Simulation summary

Q: What does r2SCAN+rVV10 give for a surface Si atom (bonded to Cl and 2 Si, and to S of the adsorbate; 1.9 Å below the adsorbate-free surface's top heavy atom) beside reacted SO2 (inserted into a surface Si-Si bond) on Si(100)-(2×1), with one Cl on each dimer atom (coverage 0.85 per nm²) (remark: other products may be lower)?
A: The d(Si–Cl) is 2.04 Å, the d_min(Si–Si) is 2.33 Å, the maximum Si–Si bond length is 2.34 Å and the length of the Si-S bond to the adsorbed species is 2.25 Å.